Relaxed structures from a DFT study of these cases:
- N on O's site with added H near the interface of amorphous Al2O3 on amorphous InGaZn4O7
- N on O's site near the interface of amorphous Al2O3 on amorphous InGaZn4O7

They can include metastable forms and reference structures, such as a clean host or a free molecule. Learned potentials proposed many of the starting structures, and made any amorphous part.

A periodic cell (Al52Ga11HIn11NO154Zn44, charge +5, net moment 1 μB), relaxed in r2SCAN:
274
Lattice="11 0 0 0 11 0 0 0 25.5228" pbc="T T T"
Al 3.636 1.321 0.001
Zn 3.538 4.301 0.024
O 5.464 3.749 0.133
Zn 0.58 1.297 0.17
O 8.613 7.744 0.246
Al 10.709 4.522 0.321
Zn 2.371 6.874 0.256
Zn 10.572 7.835 0.444
Zn 5.119 8.643 0.418
Ga 6.666 0.48 0.51
O 7.051 9.716 0.609
In 7.617 5.832 0.674
O 3.217 8.77 0.781
Zn 8.621 2.317 1.368
O 2.998 5.544 1.412
O 6.032 7.201 1.467
O 3.919 1.836 1.68
O 10.417 1.537 1.791
O 7.74 3.986 2.018
O 6.878 1.349 2.118
O 10.828 4.417 2.119
O 0.821 7.571 2.134
In 5.701 3.17 2.206
In 7.715 8.451 2.181
Zn 4.447 6.523 2.338
Zn 1.315 5.671 2.482
O 8.681 6.595 2.644
Zn 2.322 8.838 2.569
Zn 10.573 10.865 2.694
Ga 3.018 0.907 2.994
O 1.612 10.645 2.954
Zn 0.306 2.741 3.148
O 9.482 9.331 3.072
O 4.87 4.87 3.254
Zn 10.418 7.62 3.498
In 8.888 4.771 3.618
O 3.766 7.891 3.626
O 6.904 9.582 3.745
Zn 6.278 0.631 3.835
O 2.125 2.349 3.828
O 4.343 10.95 3.877
O 5.451 2.513 4.317
O 1.879 5.393 4.383
In 3.429 3.822 4.512
Zn 5.174 9.01 4.457
O 10.135 3.355 4.685
Zn 5.73 5.755 4.739
Ga 8.596 10.024 4.699
O 10.216 0.196 4.772
O 0.946 8.409 4.887
Zn 0.996 10.387 4.889
Zn 2.552 7.173 4.979
O 9.885 6.376 5.1
O 7.517 4.997 5.276
O 7.599 0.481 5.399
O 6.319 7.382 5.55
Zn 4.167 0.555 5.705
In 0.304 4.821 5.7
Zn 9.371 1.597 5.892
Ga 8.095 6.844 5.914
O 4.592 4.668 5.999
O 8.858 8.718 6.032
O 2.308 0.123 6.145
In 6.399 3.239 6.11
O 4.848 9.699 6.396
O 1.666 3.519 6.632
In 10.766 7.961 6.56
O 3.194 7.471 6.804
O 5.271 1.509 6.935
Zn 1.449 1.603 6.92
Zn 6.507 10.892 6.919
Zn 2.756 9.393 6.964
O 8.216 2.602 7.15
Zn 5.176 7.926 7.109
O 0.443 6.106 7.448
O 10.675 1.319 7.605
Zn 4.464 5.223 7.821
O 8.533 6.814 7.774
O 0.959 9.111 7.824
O 5.856 3.866 8.248
Zn 2.104 6.897 8.301
Ga 1.76 3.822 8.449
Zn 4.472 2.331 8.473
Zn 9.738 2.767 8.548
O 5.497 6.708 8.553
O 7.064 10.275 8.612
Zn 0.12 10.689 8.566
O 2.579 2.156 8.811
Zn 7.164 2.527 8.814
Zn 7.101 5.68 8.893
Zn 10.017 5.713 8.862
In 8.25 8.618 8.885
O 2.943 5.066 9.044
O 0.179 3.917 9.379
O 8.506 4.485 9.377
O 9.562 10.074 9.706
O 5.679 1.668 9.945
O 4.549 9.256 9.851
O 2.458 7.442 10.085
Zn 5.747 10.685 10.092
O 8.621 2.088 10.171
O 10.377 7.101 10.183
O 1.219 10.89 10.23
Zn 5.478 7.664 10.294
O 7.413 7.359 10.372
Ga 8.499 0.317 10.652
In 2.745 9.49 10.745
In 2.176 1.653 10.847
Zn 3.11 5.114 11.02
Ga 8.287 3.782 11.147
Ga 0.951 7.149 11.082
Zn 0.112 4.259 11.331
Zn 10.738 9.864 11.328
Ga 5.321 2.718 11.396
O 3.561 3.233 11.458
O 6.479 4.157 11.469
O 7.073 10.603 11.522
O 3.61 0.297 11.65
Zn 8.903 7.113 11.592
O 9.418 5.067 11.889
O 1.369 5.566 12.034
O 1.202 8.728 12.009
O 0.663 2.519 12.102
O 9.642 0.284 12.218
O 5.127 6.898 12.243
N 3.937 6.276 12.463
O 9.478 8.683 12.592
Ga 10.095 1.873 12.937
O 8.464 2.768 12.92
Zn 6.544 5.52 12.877
Zn 8.092 9.921 13.024
Al 4.201 0.589 13.248
O 5.536 1.868 13.182
O 3.196 6.836 13.437
H 5.582 7.96 13.565
O 7.937 6.53 13.723
Zn 0.11 8.751 13.698
Zn 9.65 5.622 13.79
Al 1.573 5.619 13.921
Zn 1.588 2.67 14.015
Ga 7.151 2.59 14.177
Zn 4.381 3.219 14.18
O 2.819 4.271 14.247
O 0.201 6.922 14.233
O 2.989 1.321 14.308
O 0.125 4.393 14.259
O 4.244 10.191 14.288
O 6.237 4.229 14.388
O 1.039 10.244 14.402
O 5.773 8.061 14.518
O 10.748 1.852 14.646
O 7.214 10.29 14.707
Al 7.452 7.458 15.172
Al 2.627 10.583 15.226
Zn 3.773 7.458 15.286
Al 0.131 0.346 15.428
Al 5.605 9.779 15.372
O 7.704 1.792 15.753
O 1.85 5.984 15.806
Al 10.826 3.763 15.919
Al 0.261 6.746 16.028
O 8.899 8.037 15.952
Al 8.011 0.08 16.055
Al 5.991 4.786 16.14
O 9.73 10.604 16.125
O 1.54 3.253 16.243
O 4.676 3.277 16.18
Al 2.909 4.466 16.159
O 4.33 5.784 16.21
O 2.97 9.024 16.18
O 6.839 6.369 16.378
O 1.504 0.528 16.486
O 10.127 5.457 16.492
O 5.339 0.168 16.595
O 6.131 8.809 16.801
O 7.511 4.139 16.922
O 0.401 8.251 16.97
Al 9.794 9.039 17.016
O 9.931 2.866 17.102
Al 4.964 1.812 17.183
Al 1.789 1.989 17.467
Al 8.081 2.539 17.485
Al 8.648 5.363 17.549
Al 2.014 8.739 17.682
O 7.706 10.838 17.778
Al 3.751 6.099 17.927
O 3.411 1.54 17.978
O 3.064 4.517 18.012
Al 6.524 7.414 17.962
Al 6.062 10.163 18.086
O 6.304 2.335 18.223
O 2.631 7.29 18.473
O 5.283 6.317 18.648
O 7.944 6.581 18.644
O 9.576 9.385 18.72
O 2.186 10.116 18.742
O 1.145 2.747 18.907
O 8.918 1.8 18.954
Al 10.3 3 19.045
O 9.259 4.489 19.035
O 6.041 8.726 19.184
Al 8.981 0.061 19.277
Al 3.383 0.326 19.292
O 5.138 0.087 19.38
Al 2.572 4.025 19.69
Al 5.902 3.002 19.789
O 1.204 5.29 19.954
O 0.819 8.377 20.07
Al 10.08 8.388 20.081
O 4.082 3.006 20.157
O 6.64 4.564 20.16
Al 8.344 5.522 20.192
O 10.711 0.235 20.269
Al 5.375 5.767 20.335
Al 2.064 6.973 20.281
Al 1.196 10.125 20.421
O 9.569 6.826 20.54
O 3.651 5.514 20.592
O 7.806 10.755 20.575
Al 5.099 8.534 20.661
O 2.502 0.333 20.806
O 10.556 3.05 20.887
O 3.353 8.259 20.942
Al 6.169 0.248 20.966
O 6.046 1.986 21.208
O 5.946 7.089 21.312
Al 0.529 4.455 21.358
Al 10.765 1.452 21.645
O 9.532 9.09 21.622
O 5.329 9.889 21.71
Al 4.422 2.535 21.895
O 2.16 3.788 21.889
O 8.376 5.517 22.055
O 1.843 6.593 22.087
Al 9.067 7.252 22.23
Al 8.484 10.436 22.239
O 0.986 9.996 22.36
O 9.266 1.112 22.505
Al 3.291 5.297 22.487
Al 2.387 0.263 22.595
Al 2.985 8.03 22.733
O 4.029 1.068 22.773
O 4.755 4.057 22.783
O 1.114 1.592 22.868
O 10.794 4.789 22.946
O 6.881 0.246 22.993
O 7.687 7.867 23.102
O 4.22 6.786 23.159
Al 6.008 7.184 23.192
O 10.465 7.455 23.321
O 7.564 3.342 23.407
Al 8.966 4.538 23.357
Al 10.678 9.258 23.42
Al 5.101 10.481 23.429
Al 7.92 1.621 23.536
O 3.287 9.785 23.491
Al 0.833 6.308 23.647
Al 1.638 3.222 23.69
O 9.035 9.915 23.898
Al 6.054 4.165 24.025
O 2.285 5.024 24.027
O 5.786 8.821 24.143
O 1.949 7.817 24.197
O 6.522 5.827 24.296
Al 7.774 8.869 24.602
O 3.026 2.68 24.666
Al 2.15 9.523 25.014
O 5.065 0.353 25.104
O 0.408 3.111 25.054
O 9.098 4.712 25.129
O 0.339 9.488 25.128
O 8.035 1.438 25.263
O 0.411 6.084 25.439
O 2.199 0.282 25.469

A periodic cell (Al52Ga11HIn11NO154Zn44, charge +5, net moment 1 μB), relaxed in r2SCAN:
274
Lattice="11 0 0 0 11 0 0 0 25.5228" pbc="T T T"
Zn 3.539 4.33 0.02
O 5.477 3.799 0.137
Zn 0.575 1.302 0.17
O 8.598 7.733 0.231
Al 10.707 4.525 0.334
Zn 2.307 6.924 0.336
Zn 10.55 7.838 0.439
Zn 5.111 8.641 0.416
Ga 6.663 0.478 0.513
O 7.045 9.714 0.608
In 7.603 5.821 0.676
O 3.214 8.798 0.79
Zn 8.613 2.322 1.369
O 2.984 5.548 1.416
O 6.021 7.193 1.457
O 3.914 1.839 1.669
O 10.409 1.538 1.781
O 7.733 3.985 2.027
O 6.872 1.353 2.115
O 10.82 4.417 2.129
O 0.836 7.562 2.117
In 5.693 3.17 2.205
In 7.707 8.44 2.173
Zn 4.441 6.514 2.337
Zn 1.313 5.652 2.506
O 8.679 6.589 2.629
Zn 2.321 8.85 2.582
Zn 10.568 10.862 2.678
O 1.601 10.651 2.942
Ga 3.012 0.909 2.986
O 9.481 9.325 3.039
Zn 0.292 2.731 3.152
O 4.856 4.86 3.251
Zn 10.418 7.616 3.486
In 8.883 4.772 3.626
O 3.757 7.885 3.615
O 6.895 9.588 3.718
Zn 6.268 0.629 3.828
O 2.115 2.347 3.815
O 4.334 10.947 3.86
O 5.443 2.502 4.315
O 1.875 5.381 4.396
Zn 5.168 9.005 4.434
In 3.42 3.808 4.518
O 10.122 3.337 4.687
Zn 5.727 5.735 4.733
Ga 8.588 10.019 4.669
O 10.206 0.188 4.756
O 0.925 8.395 4.864
Zn 0.98 10.373 4.883
Zn 2.539 7.17 4.966
O 9.88 6.348 5.08
O 7.511 4.988 5.287
O 7.594 0.471 5.386
O 6.311 7.377 5.508
Zn 4.162 0.544 5.696
In 0.291 4.802 5.703
Zn 9.36 1.583 5.891
Ga 8.081 6.846 5.909
O 4.597 4.643 5.994
O 8.846 8.69 5.963
O 2.301 0.118 6.125
In 6.395 3.218 6.113
O 4.831 9.694 6.362
In 10.736 7.948 6.544
O 1.667 3.493 6.615
O 3.179 7.478 6.784
O 5.276 1.484 6.933
Zn 1.425 1.579 6.909
Zn 6.507 10.855 6.897
Zn 2.724 9.388 6.955
Zn 5.173 7.931 7.068
O 8.201 2.577 7.155
O 0.411 6.092 7.442
O 10.659 1.321 7.61
Zn 4.473 5.201 7.809
O 8.549 6.827 7.772
O 0.905 9.142 7.77
O 5.853 3.839 8.263
Zn 2.082 6.863 8.252
Ga 1.774 3.792 8.43
Zn 4.476 2.299 8.474
Zn 9.725 2.772 8.55
O 5.533 6.691 8.47
O 7.017 10.168 8.569
Zn 0.085 10.687 8.583
O 2.586 2.135 8.818
Zn 7.155 2.483 8.819
Zn 7.107 5.647 8.875
Zn 10.014 5.71 8.887
O 2.936 5.066 8.999
In 8.243 8.576 8.962
O 0.202 3.899 9.371
O 8.511 4.462 9.366
O 9.538 10.066 9.739
O 5.673 1.627 9.948
O 4.533 9.234 9.858
O 2.339 7.481 10.005
Zn 5.769 10.637 10.067
O 8.616 2.07 10.185
Zn 5.429 7.606 10.216
O 1.214 10.872 10.23
O 10.323 7.076 10.251
O 7.368 7.307 10.415
Ga 8.529 0.319 10.74
In 2.725 9.457 10.743
In 2.196 1.621 10.853
Zn 3.179 5.096 10.967
Ga 8.307 3.748 11.149
Ga 0.932 7.122 11.097
Zn 0.232 4.209 11.309
Zn 10.729 9.836 11.347
Ga 5.336 2.669 11.411
O 3.582 3.22 11.465
O 6.51 4.092 11.525
O 7.065 10.603 11.524
O 4.514 6.407 11.573
O 3.588 0.252 11.686
Zn 8.852 7.071 11.663
O 9.527 4.953 11.835
O 1.182 8.698 12.033
O 1.493 5.56 12.052
O 9.707 0.282 12.229
O 0.721 2.489 12.156
O 9.407 8.67 12.654
N 4.697 6.577 12.917
Ga 10.126 1.859 12.977
O 8.489 2.737 12.98
Zn 6.432 5.383 12.999
Zn 7.929 9.816 13.067
O 5.525 1.813 13.2
Al 4.211 0.515 13.273
O 3.567 6.941 13.508
O 7.992 6.325 13.649
H 5.855 7.935 13.558
Zn 9.662 5.419 13.728
Zn 0.067 8.723 13.7
Al 1.518 5.511 13.928
Zn 1.628 2.597 14.056
O 6.447 8.441 14.142
Ga 7.162 2.464 14.21
Zn 4.39 3.162 14.223
O 0.181 6.848 14.162
O 0.14 4.304 14.278
O 2.834 4.256 14.263
O 4.283 10.11 14.325
O 3.019 1.251 14.363
O 6.245 4.103 14.475
O 1.061 10.168 14.457
O 10.764 1.807 14.7
O 7.245 10.691 14.685
Al 7.637 7.373 15.047
Al 5.757 9.863 15.302
Al 2.657 10.542 15.283
Zn 3.428 7.373 15.423
Al 0.153 0.287 15.454
O 1.826 6.01 15.759
O 7.762 1.913 15.873
O 9.084 7.912 15.878
Al 10.837 3.713 15.955
Al 0.173 6.777 15.97
Al 8.073 0.206 16.123
O 4.615 3.28 16.227
Al 2.927 4.434 16.193
Al 5.983 4.809 16.163
O 6.725 6.451 16.198
O 9.734 10.572 16.156
O 1.551 3.231 16.267
O 4.282 5.769 16.259
O 2.939 9.02 16.27
O 1.507 0.509 16.524
O 10.174 5.412 16.5
O 5.325 0.197 16.604
O 6.255 8.879 16.708
O 7.499 4.247 17.014
O 0.404 8.223 17.004
Al 9.8 9.006 17.029
Al 4.948 1.826 17.222
O 9.928 2.896 17.18
Al 1.785 1.971 17.506
Al 8.053 2.624 17.562
Al 8.753 5.351 17.603
Al 6.512 7.421 17.846
Al 1.982 8.729 17.764
O 7.702 10.888 17.817
O 3.404 1.542 18.024
O 3.023 4.502 18.048
Al 3.751 6.063 17.99
Al 6.053 10.187 18.048
O 6.285 2.386 18.25
O 7.963 6.624 18.535
O 2.64 7.275 18.505
O 5.332 6.271 18.602
O 9.558 9.404 18.716
O 2.19 10.125 18.788
O 1.14 2.737 18.943
O 8.886 1.842 19.02
Al 10.303 3.002 19.094
O 9.287 4.521 19.105
O 5.934 8.71 19.082
Al 8.964 0.087 19.29
Al 3.396 0.328 19.328
O 5.155 0.103 19.387
Al 2.556 4.012 19.729
Al 5.901 3.029 19.824
O 1.188 5.297 19.979
O 0.813 8.387 20.061
Al 10.072 8.437 20.091
O 4.091 3.021 20.184
O 6.655 4.593 20.186
Al 8.321 5.558 20.208
O 10.712 0.245 20.275
Al 5.386 5.796 20.317
Al 2.059 6.973 20.296
Al 1.205 10.139 20.447
O 9.487 6.899 20.519
O 3.661 5.539 20.572
Al 5.081 8.559 20.626
O 7.807 10.733 20.591
O 2.508 0.353 20.835
O 10.557 3.048 20.925
O 3.342 8.276 20.946
Al 6.177 0.259 20.972
O 6.056 1.997 21.229
O 5.958 7.127 21.275
Al 0.526 4.455 21.381
Al 10.768 1.447 21.668
O 9.573 9.125 21.653
O 5.33 9.895 21.7
Al 4.426 2.539 21.917
O 2.172 3.796 21.874
O 8.405 5.535 22.066
O 1.852 6.602 22.094
Al 9.072 7.271 22.237
Al 8.479 10.435 22.262
O 0.992 10.014 22.374
O 9.262 1.112 22.518
Al 3.302 5.306 22.485
Al 2.391 0.276 22.622
Al 2.997 8.035 22.741
O 4.038 1.071 22.791
O 4.76 4.07 22.784
O 1.118 1.607 22.885
O 6.878 0.248 22.998
O 10.804 4.792 22.966
O 4.238 6.79 23.134
O 7.685 7.912 23.071
Al 6.016 7.205 23.169
O 10.476 7.458 23.319
O 7.566 3.354 23.403
Al 8.973 4.544 23.369
Al 10.675 9.267 23.421
Al 5.103 10.482 23.429
Al 7.912 1.631 23.538
O 3.295 9.783 23.491
Al 1.645 3.235 23.704
Al 0.85 6.314 23.661
O 9.035 9.922 23.922
Al 6.061 4.189 24.022
O 2.289 5.027 24.018
O 5.784 8.823 24.141
O 1.968 7.811 24.211
O 6.546 5.849 24.267
Al 7.766 8.874 24.604
O 3.047 2.699 24.661
Al 2.152 9.527 25.011
O 5.064 0.352 25.105
O 0.424 3.122 25.07
O 9.095 4.703 25.141
O 0.342 9.482 25.129
O 8.023 1.448 25.263
O 2.194 0.296 25.427
O 0.402 6.087 25.441
Al 3.637 1.328 25.513

A periodic cell (Al52Ga11HIn11NO154Zn44, charge +6), relaxed in HSE06:
274
Lattice="11 0 0 0 11 0 0 0 25.5228" pbc="T T T"
Zn 3.548 4.267 0.018
O 5.462 3.707 0.105
Zn 0.579 1.277 0.152
Zn 2.424 6.847 0.184
Al 10.722 4.519 0.288
O 8.626 7.755 0.279
Zn 10.592 7.825 0.425
Zn 5.137 8.653 0.422
Ga 6.669 0.46 0.495
O 7.055 9.7 0.633
In 7.635 5.853 0.661
O 3.217 8.747 0.755
Zn 8.634 2.288 1.328
O 3.011 5.545 1.383
O 6.054 7.213 1.48
O 3.927 1.815 1.645
O 10.426 1.513 1.788
O 7.749 3.97 1.96
O 6.89 1.336 2.097
O 10.839 4.41 2.082
O 0.796 7.571 2.143
In 5.722 3.144 2.166
In 7.72 8.45 2.227
Zn 4.451 6.526 2.314
Zn 1.323 5.68 2.433
Zn 2.3 8.835 2.528
O 8.679 6.571 2.65
Zn 10.543 10.871 2.757
Ga 3.024 0.906 2.962
O 1.619 10.646 2.966
Zn 0.336 2.74 3.121
O 4.894 4.849 3.183
O 9.456 9.32 3.191
In 8.929 4.718 3.519
Zn 10.413 7.62 3.505
O 3.767 7.898 3.604
Zn 6.323 0.646 3.836
O 2.163 2.361 3.797
O 6.926 9.577 3.805
O 4.358 10.974 3.857
O 5.468 2.514 4.292
O 1.887 5.397 4.349
In 3.459 3.84 4.441
Zn 5.126 9.097 4.368
O 10.178 3.404 4.644
Zn 5.794 5.693 4.659
O 10.227 0.218 4.793
Ga 8.606 10.029 4.824
O 0.946 8.416 4.906
Zn 1.014 10.394 4.902
Zn 2.549 7.181 4.958
O 9.871 6.434 5.132
O 7.556 4.848 5.199
O 7.596 0.505 5.436
O 6.477 7.283 5.494
Zn 4.149 0.557 5.682
In 0.334 4.837 5.668
Zn 9.374 1.603 5.924
O 4.597 4.689 5.925
Ga 8.126 6.551 5.919
In 6.382 3.195 6.103
O 2.316 0.105 6.178
O 8.954 8.949 6.378
O 4.905 9.692 6.368
O 1.625 3.518 6.643
In 10.808 7.96 6.574
O 3.225 7.454 6.776
O 5.211 1.523 6.93
Zn 1.476 1.609 6.945
Zn 5.217 7.845 6.898
Zn 2.852 9.395 7
Zn 6.476 10.97 6.972
O 8.232 2.633 7.165
O 0.461 6.096 7.417
O 10.702 1.266 7.604
O 8.549 6.718 7.725
Zn 4.432 5.253 7.753
O 1.067 9.031 7.88
O 5.801 3.888 8.172
Zn 2.103 6.967 8.311
Ga 1.71 3.86 8.441
Zn 4.456 2.377 8.48
O 5.497 6.738 8.454
In 8.286 8.737 8.537
Zn 0.164 10.63 8.544
Zn 9.762 2.652 8.59
O 7.119 10.462 8.698
O 2.553 2.212 8.842
Zn 7.182 2.717 8.845
Zn 10.002 5.66 8.821
Zn 7.108 5.784 8.913
O 2.913 5.098 9
O 0.126 3.928 9.381
O 8.404 4.492 9.44
O 9.575 10.018 9.626
O 4.472 9.407 9.732
O 5.649 1.79 9.98
Zn 5.569 7.919 9.999
O 2.52 7.424 10.148
Zn 5.66 10.825 10.129
O 8.596 2.067 10.166
O 10.454 7.001 10.158
O 7.452 7.54 10.155
O 1.21 10.921 10.231
Ga 8.393 0.239 10.472
In 2.705 9.527 10.706
In 2.147 1.691 10.855
Zn 3.057 5.125 10.967
Ga 0.975 7.148 11.098
Ga 8.249 3.763 11.184
Zn 10.697 9.873 11.283
Zn 0.041 4.312 11.352
Zn 8.909 7.203 11.395
Ga 5.278 2.783 11.454
O 3.521 3.291 11.482
O 7.018 10.6 11.497
O 6.449 4.211 11.55
O 3.578 0.316 11.653
O 9.325 5.118 11.925
O 1.192 8.746 11.981
O 9.567 0.263 12.105
O 0.606 2.547 12.07
O 1.368 5.573 12.082
O 5.017 7.039 12.211
N 3.919 6.502 12.41
O 9.47 8.662 12.548
Ga 10.05 1.812 12.868
O 8.432 2.748 12.918
Zn 6.727 5.42 13.018
Zn 8.085 9.941 12.956
Al 4.171 0.603 13.248
O 5.502 1.877 13.198
O 3.278 6.855 13.41
H 5.533 8.016 13.633
Zn 0.093 8.752 13.662
Zn 9.584 5.737 13.795
O 7.863 6.641 13.835
Zn 1.507 2.659 14.035
Al 1.443 5.542 13.973
Ga 7.133 2.551 14.194
O 0.16 6.923 14.237
O 2.973 1.358 14.302
Zn 4.304 3.136 14.3
O 2.78 4.291 14.273
O 0.026 4.38 14.298
O 4.248 10.239 14.324
O 6.229 4.181 14.45
O 1.07 10.182 14.439
O 10.74 1.746 14.553
O 5.671 8.067 14.588
O 7.245 10.233 14.709
Al 7.4 7.553 15.324
Al 2.632 10.579 15.263
Al 0.141 0.308 15.418
Zn 3.804 7.471 15.43
Al 5.62 9.797 15.391
O 7.693 1.758 15.762
O 1.782 5.999 15.797
Al 10.807 3.835 15.995
Al 0.188 6.797 16.043
O 8.974 7.95 16.021
Al 8.027 0.053 16.06
O 9.739 10.569 16.122
O 4.702 3.25 16.241
Al 2.838 4.508 16.186
Al 5.984 4.744 16.192
O 3.009 9.043 16.239
O 1.506 3.26 16.253
O 4.278 5.763 16.258
O 6.778 6.348 16.418
O 1.509 0.539 16.476
O 5.364 0.129 16.638
O 10.134 5.471 16.564
O 6.321 8.792 16.766
O 7.524 4.126 16.951
O 0.424 8.275 16.993
O 9.92 2.86 17.103
Al 9.81 9.037 17.056
Al 4.982 1.783 17.238
Al 1.792 1.99 17.474
Al 8.089 2.516 17.498
Al 8.655 5.337 17.6
Al 2.023 8.731 17.723
O 7.74 10.845 17.791
O 3.411 1.514 17.985
O 3.021 4.485 18.029
Al 3.743 6.046 18.008
Al 6.521 7.369 17.993
Al 6.111 10.158 18.103
O 6.325 2.322 18.254
O 2.638 7.271 18.487
O 5.293 6.262 18.674
O 7.939 6.556 18.675
O 9.58 9.379 18.749
O 2.193 10.114 18.762
O 1.139 2.727 18.915
O 8.936 1.789 18.965
Al 10.304 2.983 19.07
O 9.268 4.473 19.073
O 5.961 8.697 19.137
Al 9.002 0.057 19.302
Al 3.399 0.311 19.308
O 5.161 0.086 19.384
Al 2.565 3.997 19.723
Al 5.917 2.992 19.815
O 1.204 5.275 19.962
O 0.826 8.37 20.072
Al 10.089 8.384 20.106
O 4.094 2.994 20.164
O 6.651 4.549 20.196
Al 8.349 5.511 20.22
O 10.717 0.224 20.278
Al 2.056 6.957 20.287
Al 5.386 5.745 20.371
Al 1.205 10.12 20.433
O 3.654 5.503 20.584
O 9.561 6.829 20.555
O 7.809 10.73 20.577
Al 5.083 8.519 20.659
O 2.513 0.325 20.815
O 10.565 3.033 20.903
O 3.347 8.243 20.94
Al 6.18 0.24 20.986
O 6.05 1.976 21.228
O 5.951 7.091 21.315
Al 0.531 4.444 21.363
O 9.543 9.084 21.643
Al 10.773 1.434 21.654
O 5.329 9.874 21.701
Al 4.423 2.523 21.904
O 2.168 3.775 21.873
O 8.384 5.512 22.069
O 1.847 6.572 22.081
Al 9.069 7.243 22.245
Al 8.487 10.424 22.248
O 0.988 9.996 22.36
O 9.267 1.097 22.502
Al 3.292 5.287 22.483
Al 2.392 0.255 22.6
Al 2.991 8.019 22.721
O 4.033 1.055 22.78
O 4.762 4.053 22.775
O 1.12 1.584 22.866
O 10.802 4.779 22.946
O 6.882 0.232 22.973
O 7.696 7.848 23.126
O 4.224 6.777 23.153
Al 6.013 7.18 23.2
O 10.47 7.445 23.324
O 7.576 3.338 23.408
Al 8.976 4.528 23.359
Al 10.679 9.249 23.413
Al 5.101 10.46 23.422
Al 7.915 1.612 23.515
O 3.294 9.768 23.476
Al 0.836 6.298 23.634
Al 1.637 3.211 23.682
O 9.034 9.905 23.905
Al 6.063 4.158 24.02
O 2.292 5.011 24.016
O 5.797 8.816 24.143
O 1.945 7.814 24.166
O 6.512 5.82 24.312
Al 7.784 8.858 24.621
O 3.017 2.663 24.652
O 0.405 3.097 25.039
Al 2.152 9.51 24.99
O 5.072 0.325 25.093
O 9.109 4.731 25.118
O 0.346 9.479 25.112
O 8.025 1.414 25.237
O 2.205 0.266 25.443
O 0.437 6.077 25.429
Al 3.643 1.301 25.489
